Computed values

At the r²SCAN+rVV10 level, a (100) slab of Y5Sb4S [I4/m, No. 87] (YSb-terminated, with Sb beneath) shows an electron work function of 3.89 eV.

At the DFT-r2SCAN level, a (101) slab of Ga2IrSc3 [P4/mmm, No. 123] (ScGa-terminated, with ScIr beneath) shows an electron work function of 3.27 eV.

According to DFT-r2SCAN, the (110) surface of CaPd3O4 [Pm-3n] (ending in Pd over PdO2) has an electron work function of 4.33 eV.

According to DFT-r2SCAN, a (0001) slab of CaCu5-type Ni5Y (terminated by 3 Ni, with YNi2 beneath) has an electron work function of 4.70 eV.

At the DFT-r2SCAN level, a (001) slab of Mn2As [P4/nmm, No. 129] (Mn-terminated, with As beneath) shows an electron work function of 3.63 eV.

According to DFT-r2SCAN, a (110) slab of Cr3GeN [P-42_1m, No. 113] (Cr2Ge2-terminated, with Cr beneath) has an electron work function of 4.29 eV.

At the DFT-r2SCAN level, a (100) slab of In3ZnLa4 [P4/mmm, No. 123] (terminated by 4 La, with ZnIn3 beneath) shows an electron work function of 2.90 eV.

At the DFT-r2SCAN level, the (110) surface of La3Ru4Sn13 [Pm-3n] (ending in 2 Sn over La) shows an electron work function of 3.73 eV.

According to DFT-r2SCAN, a (110) slab of CoMgLa4 [F-43m, No. 216] (La6Mg2Co2-terminated, with Mg beneath) has an electron work function of 2.75 eV.

According to DFT-r2SCAN, a (10-10) slab of Sn2Zn2ScY [P6_3/mmc, No. 194] (ZnSn-terminated, with YSc beneath) has an electron work function of 4.45 eV.

According to DFT-r2SCAN, a (0001) slab of AgMgY [P-62m, No. 189] (Y3Ag-terminated, with Mg3Ag2 beneath) has an electron work function of 3.22 eV.

According to DFT-r2SCAN, a (100) slab of Ir2RhNb [P4/mmm, No. 123] (RhIr-terminated, with NbIr beneath) has an electron work function of 4.70 eV.

According to DFT-r2SCAN, the (110) surface of Cr3Si [Pm-3n] (ending in Cr over Cr and Si) has an electron work function of 4.76 eV. In experiments on Cr3Si (phase not stated), the work function is 3.23 eV (1400 K, thermionic emission).

At the DFT-r2SCAN level, a (01-12) slab of Bi10Ba8O27 [R-3, No. 148] (O-terminated, with O and BaBi beneath) shows an electron work function of 3.97 eV.

According to DFT-r2SCAN, the (10-11) surface of ZrFe6Ge4 [R-3m] (ending in Fe over Ge) has an electron work function of 4.58 eV.

At the DFT-r2SCAN level, a (100) slab of Ta2B [I4/mcm, No. 140] (terminated by a half-occupied layer of B, with Ta beneath) shows an electron work function of 4.27 eV.

At the DFT-r2SCAN level, a (100) slab of Th2Ge [I4/mcm, No. 140] (Th-terminated, with Ge beneath) shows an electron work function of 2.70 eV.

At the DFT-r2SCAN level, the (011) surface of Ta3B4 [Immm] (ending in half a plane of Ta over B) shows an electron work function of 4.50 eV.

At the DFT-r2SCAN level, a (10-2) slab of Nb2S3 [P2_1/m, No. 11] (terminated by S (out of NbS), with Nb, S, Nb, NbS and S beneath) shows an electron work function of 4.22 eV.

According to r²SCAN+rVV10, a (001) slab of La5CaTe6 [C2/m, No. 12] (terminated by a half-occupied layer of CaLa2, with 3 Te beneath) has an electron work function of 2.47 eV.

At the DFT-r2SCAN level, a (103) slab of Al2Pt5Y [I4/mmm, No. 139] (Pt-terminated, with Pt and Al beneath) shows an electron work function of 4.70 eV.

At the DFT-r2SCAN level, a (010) slab of Sc5SeS4 [Immm, No. 71] (Sc5SeS4-terminated, with Sc5SeS4 beneath) shows an electron work function of 2.79 eV.

According to DFT-r2SCAN, a (10-10) slab of In3Au2AgY3 [P-62m, No. 189] (In-terminated, with Au beneath) has an electron work function of 4.42 eV.

At the DFT-r2SCAN level, the (010) surface of SrMg4Ga2 [Cmmm] (ending in 2 Mg over Ga) shows an electron work function of 3.54 eV.